With rev-vdW-DF2, we obtain for CH3CH(CH3)CH3/RuAl(110) with mixed Al/Ru termination a ΔE_ZPE,ads of -0.03 eV, an adsorbate net charge from Bader charge analysis of -0.01 e, an adsorption-induced work function shift Δφ for a surface area of 1.01 nm² per adsorbate of -0.41 eV and a largest harmonic frequency of the adsorbed species of 2993 1/cm.